Computed values

Zr4FeRu3 (P4/mmm) / r2SCAN / maximum sphere-projected spin moment 1.49 μ_B